ordered Mg0.2Zn0.8S (I-4) was studied in DFT (PBE) (remark: doubtful: it includes the strain energy of another functional's geometry), where its formation energy per atom equals -0.91 eV/atom. O_N in GaAlNP (P3m1) (sublattice concentration 1/9) was studied in DFT (PBE), where its a equals 3.519 angstrom, its unit cell dimension c equals 5.834 angstrom, its mean dopant–neighbour distance over the 4 closest atoms equals 2.157 angstrom and its relative change in mean atomic volume equals 1.209 %. The (11-20) surface of wurtzite AlSb (P63mc) (8.7 Å film) was studied in r2SCAN meta-GGA, where its conduction band minimum below the vacuum level equals 3.73 eV. Measurements on AlSb (zincblende, F-43m) find an electron affinity of 3.64 eV (300 K). Within PET-OMat-S (machine-learned potential), neutral Va_Mg in MgZnGeO4 (I212121) (28 atoms per supercell, pure elements as reference) is found to have an E_form of 8.80 eV.